Simulation summary

Crystal  System  Functional  Remark  Highest H vibrational frequency in the harmonic approximation [cm^-1]  Bader charge of H [e]
H interstitial in 3:1:2 (In:Si:Zn) amorphous In-Si-Zn oxide  charge state -1, H bonded to Zn (1.65 Å) and In (1.79 Å), closest O 2.40 Å away from H  r2SCAN  a learned potential made the glass; this method's wavenumbers just missed their lab check  1885  -0.43